Calculated properties

According to r2SCAN+rVV10, a freestanding (100)-oriented nonpolar Pbcn HfO2 thin film with a thickness of 6 cation layers (indices based on a 4.9 × 5.7 × 5.2 Å unit cell, -1.5% in-plane biaxial strain, no adsorbates) (remark: not checked against measurements) has an in-plane stress along the cell's 5.13 Å edge (of the equally strained bulk crystal, positive if tensile) of -3.13 GPa, an in-plane stress perpendicular to the cell's 5.13 Å edge (of the equally strained bulk crystal, positive if tensile) of -1.94 GPa, an in-plane shear stress magnitude along the cell's 5.13 Å edge (of the equally strained bulk crystal) of 0.00 GPa, a surface stress along the cell's 5.13 Å edge (positive if tensile) of -3.16 N/m, a surface stress perpendicular to the cell's 5.13 Å edge (positive if tensile) of 0.12 N/m and a magnitude of the shear surface stress along the cell's 5.13 Å edge of 0.00 N/m.